Computed values

At the r2SCAN level, an In atom (bonded to 5 O; to 6 O without the defect; 2.24 Å from the defect) at an O vacancy (charge 0; the missing O was bonded to 3 In and 1 Ga; nearest metals In at 1.8 Å, In at 2.0 Å, In at 2.2 Å, Ga at 2.4 Å and Ga at 3.3 Å) in InGaZnO4 (amorphous) (remark: not checked against measurements; a learned potential made the glass; with the core hole its sign may differ) shows an In 1s binding energy shift in the initial-state approximation, relative to the In mean in the pristine film of 0.14 eV and an initial-state In 1s core-level binding energy shift relative to the same atom in the defect-free structure of 0.44 eV.

According to optB88-vdW//rev-vdW-DF2, the reaction CH3OH* → CH2OH* + H* on Si-terminated C54-TiSi2(111) (remark: not checked against measurements) has an energy change of the surface reaction, each species adsorbed on its own of 0.22 eV.

According to B2GP-PLYP-D3(BJ)//ωB97X-D3(BJ), the gas-phase dissociative ionization e⁻ + TaF4(OiPr) → TaF3(OiPr) + F⁺ + 2 e⁻ (remark: not checked against measurements) has a minimum energy thermochemically required for the reaction at 0 K of 23.48 eV.

At the ωB97M-V//ωB97X-D3(BJ) level, gaseous FeCpH(CO)2 (name: dicarbonyl(cyclopentadienyl)hydridoiron) (remark: not checked against measurements) shows an ionisation energy (vertical) of 7.86 eV, an adiabatic IP of 7.39 eV and a vertical detachment energy (VDE) of the anion of 0.66 eV.